Calculated properties

Compound; Space group; Theory; Calculated band gap [eV]
cubic BiRhTe; P2₁3; DFT-HSE06; 0.38